{"compound": "LuNi2Al3", "space_group": "P6/mmm, No. 191", "system": "r2SCAN structure", "method": "r²SCAN + SOC + Boltzmann transport with a constant relaxation time", "remark": "the same calculation in r2SCAN missed its lab check on Hall coefficients for a constant mean free path; the mean Hall coefficient's sign depends on the scattering that is assumed", "295 K ordinary Hall coeff. (low field, B along a, − for electrons, + for holes) [×10⁻¹⁰ m³/C]": 3.48, "low-field ordinary Hall coefficient R_H at 295 K for B ∥ c [×10⁻¹⁰ m³/C]": -3.93, "ordinary R_H at 295 K (low-field limit, directional average, negative if electron-like) [×10⁻¹⁰ m³/C]": 1.01}
{"compound": "LaIrSi3", "space_group": "I4mm, No. 107", "system": "r2SCAN structure", "method": "PBEsol + Boltzmann transport with a constant mean free path", "remark": "the same calculation in r2SCAN missed its lab check", "295 K ordinary Hall coeff. (low field, B along a, − for electrons, + for holes) [×10⁻¹⁰ m³/C]": 0.446, "low-field ordinary Hall coefficient R_H at 295 K for B ∥ c [×10⁻¹⁰ m³/C]": 3.15, "ordinary R_H at 295 K (low-field limit, directional average, negative if electron-like) [×10⁻¹⁰ m³/C]": 1.35}
{"compound": "Mg3Au", "space_group": "P63/mmc", "system": "r2SCAN structure", "method": "r²SCAN + SOC + Boltzmann transport with a constant mean free path", "remark": "the same calculation in r2SCAN missed its lab check", "295 K ordinary Hall coeff. (low field, B along a, − for electrons, + for holes) [×10⁻¹⁰ m³/C]": 3.08, "low-field ordinary Hall coefficient R_H at 295 K for B ∥ c [×10⁻¹⁰ m³/C]": 1.74, "ordinary R_H at 295 K (low-field limit, directional average, negative if electron-like) [×10⁻¹⁰ m³/C]": 2.63}
{"compound": "Ta3Ga2", "space_group": "P4/mbm", "system": "r2SCAN structure", "method": "LAK + Boltzmann transport with a constant relaxation time", "remark": "the same calculation in r2SCAN missed its lab check on Hall coefficients for a constant mean free path; so anisotropic that a polycrystal's value can lie far from the mean", "295 K ordinary Hall coeff. (low field, B along a, − for electrons, + for holes) [×10⁻¹⁰ m³/C]": 3.44, "low-field ordinary Hall coefficient R_H at 295 K for B ∥ c [×10⁻¹⁰ m³/C]": 0.605, "ordinary R_H at 295 K (low-field limit, directional average, negative if electron-like) [×10⁻¹⁰ m³/C]": 2.49}
{"compound": "MnP-type RhSb", "system": "r2SCAN structure, axes b < a < c", "method": "r²SCAN + SOC + Boltzmann transport with a constant mean free path", "remark": "the same calculation in r2SCAN missed its lab check; the mean Hall coefficient's sign depends on the scattering that is assumed", "295 K ordinary Hall coeff. (low field, B along a, − for electrons, + for holes) [×10⁻¹⁰ m³/C]": 1.63, "ordinary Hall coefficient for B ∥ b and ω_cτ ≪ 1 at 295 K (R_H < 0 for electrons) [×10⁻¹⁰ m³/C]": -4.48, "low-field ordinary Hall coefficient R_H at 295 K for B ∥ c [×10⁻¹⁰ m³/C]": 0.820, "ordinary R_H at 295 K (low-field limit, directional average, negative if electron-like) [×10⁻¹⁰ m³/C]": -0.674}
{"compound": "Zr9Pt11", "space_group": "I4/m, No. 87", "system": "r2SCAN structure", "method": "r²SCAN + SOC + Boltzmann transport with a constant relaxation time", "remark": "the same calculation in r2SCAN missed its lab check on Hall coefficients for a constant mean free path; the mean Hall coefficient's sign depends on the scattering that is assumed", "295 K ordinary Hall coeff. (low field, B along a, − for electrons, + for holes) [×10⁻¹⁰ m³/C]": -2.46, "low-field ordinary Hall coefficient R_H at 295 K for B ∥ c [×10⁻¹⁰ m³/C]": -1.43, "ordinary R_H at 295 K (low-field limit, directional average, negative if electron-like) [×10⁻¹⁰ m³/C]": -2.12}
{"compound": "Y5Si3C", "space_group": "P63/mcm, No. 193", "system": "r2SCAN structure", "method": "r²SCAN + SOC + Boltzmann transport with a constant mean free path", "remark": "the same calculation in r2SCAN missed its lab check; so anisotropic that a polycrystal's value can lie far from the mean", "295 K ordinary Hall coeff. (low field, B along a, − for electrons, + for holes) [×10⁻¹⁰ m³/C]": 10.1, "low-field ordinary Hall coefficient R_H at 295 K for B ∥ c [×10⁻¹⁰ m³/C]": -31.0, "ordinary R_H at 295 K (low-field limit, directional average, negative if electron-like) [×10⁻¹⁰ m³/C]": -3.61}
{"compound": "BaPtSn3", "space_group": "I4mm, No. 107", "system": "r2SCAN structure", "method": "PBEsol + Boltzmann transport with a constant mean free path", "remark": "the same calculation in r2SCAN missed its lab check", "295 K ordinary Hall coeff. (low field, B along a, − for electrons, + for holes) [×10⁻¹⁰ m³/C]": 0.911, "low-field ordinary Hall coefficient R_H at 295 K for B ∥ c [×10⁻¹⁰ m³/C]": 6.90, "ordinary R_H at 295 K (low-field limit, directional average, negative if electron-like) [×10⁻¹⁰ m³/C]": 2.91}
{"compound": "LaBi", "space_group": "Fm-3m, No. 225", "system": "r2SCAN structure", "method": "r²SCAN + SOC + Boltzmann transport with a constant relaxation time", "remark": "the same calculation in r2SCAN missed its lab check on Hall coefficients for a constant mean free path; without dispersion, so weakly bound layers or chains may lie too far apart; the mean Hall coefficient's sign depends on the scattering that is assumed", "ordinary Hall effect (OHE) coefficient at 295 K (weak field, negative for electrons) [×10⁻¹⁰ m³/C]": -8.19}
{"compound": "Ti2Rh", "space_group": "I4/mmm, No. 139", "system": "r2SCAN structure", "method": "LAK + Boltzmann transport with a constant relaxation time", "remark": "the same calculation in r2SCAN missed its lab check on Hall coefficients for a constant mean free path", "295 K ordinary Hall coeff. (low field, B along a, − for electrons, + for holes) [×10⁻¹⁰ m³/C]": -0.984, "low-field ordinary Hall coefficient R_H at 295 K for B ∥ c [×10⁻¹⁰ m³/C]": 4.79, "ordinary R_H at 295 K (low-field limit, directional average, negative if electron-like) [×10⁻¹⁰ m³/C]": 0.941}
{"compound": "InTe", "space_group": "Fm-3m", "method": "r²SCAN + Boltzmann transport with electron-phonon scattering", "remark": "this method missed its lab check on Hall coefficients for a constant mean free path; without dispersion, so weakly bound layers or chains may lie too far apart; the phonons aren't converged", "ordinary Hall effect (OHE) coefficient at 295 K (weak field, negative for electrons) [×10⁻¹⁰ m³/C]": -4.03, "phonon-limited μ_H(295 K) [cm2/V·s]": 16}
{"compound": "Rh3Te8", "space_group": "R-3, No. 148", "system": "r2SCAN structure", "method": "LAK + Boltzmann transport with a constant relaxation time", "remark": "the same calculation in r2SCAN missed its lab check on Hall coefficients for a constant mean free path; without dispersion, so weakly bound layers or chains may lie too far apart; so anisotropic that a polycrystal's value can lie far from the mean", "295 K ordinary Hall coeff. (low field, B along a, − for electrons, + for holes) [×10⁻¹⁰ m³/C]": -11.7, "low-field ordinary Hall coefficient R_H at 295 K for B ∥ c [×10⁻¹⁰ m³/C]": -15.3, "ordinary R_H at 295 K (low-field limit, directional average, negative if electron-like) [×10⁻¹⁰ m³/C]": -12.9}
{"compound": "Ba2NiSi3", "space_group": "P-62m, No. 189", "system": "r2SCAN structure", "method": "HSE06 + Boltzmann transport with a constant mean free path", "remark": "the same calculation in r2SCAN missed its lab check; the mean Hall coefficient's sign depends on the scattering that is assumed; so anisotropic that a polycrystal's value can lie far from the mean", "295 K ordinary Hall coeff. (low field, B along a, − for electrons, + for holes) [×10⁻¹⁰ m³/C]": -2.82, "low-field ordinary Hall coefficient R_H at 295 K for B ∥ c [×10⁻¹⁰ m³/C]": -33.5, "ordinary R_H at 295 K (low-field limit, directional average, negative if electron-like) [×10⁻¹⁰ m³/C]": -13.1}
{"compound": "ZrCl", "space_group": "R-3m, No. 166", "system": "r2SCAN structure", "method": "PBEsol + Boltzmann transport with a constant mean free path", "remark": "the same calculation in r2SCAN missed its lab check; without dispersion, so weakly bound layers or chains may lie too far apart; the lattice has imaginary phonons at 295 K in one or more functionals; the mean Hall coefficient's sign depends on the scattering that is assumed; so anisotropic that a polycrystal's value can lie far from the mean; numerically unsure, as it hardly conducts in one direction", "295 K ordinary Hall coeff. (low field, B along a, − for electrons, + for holes) [×10⁻¹⁰ m³/C]": -105, "low-field ordinary Hall coefficient R_H at 295 K for B ∥ c [×10⁻¹⁰ m³/C]": -22.9, "ordinary R_H at 295 K (low-field limit, directional average, negative if electron-like) [×10⁻¹⁰ m³/C]": -77.5}
{"compound": "hexagonal Laves phase CaMg2", "system": "r2SCAN structure", "method": "r²SCAN + Boltzmann transport with a constant mean free path", "remark": "this method missed its lab check; the bands' parts of the mean Hall coefficient nearly cancel, so unequal scattering could change even its sign", "295 K ordinary Hall coeff. (low field, B along a, − for electrons, + for holes) [×10⁻¹⁰ m³/C]": 3.46, "low-field ordinary Hall coefficient R_H at 295 K for B ∥ c [×10⁻¹⁰ m³/C]": 2.42, "ordinary R_H at 295 K (low-field limit, directional average, negative if electron-like) [×10⁻¹⁰ m³/C]": 3.11}
{"compound": "B2 RuAl", "space_group": "Pm-3m", "system": "r2SCAN structure", "method": "HSE06 + Boltzmann transport with a constant relaxation time", "remark": "the same calculation in r2SCAN missed its lab check on Hall coefficients for a constant mean free path", "ordinary Hall effect (OHE) coefficient at 295 K (weak field, negative for electrons) [×10⁻¹⁰ m³/C]": 1.17}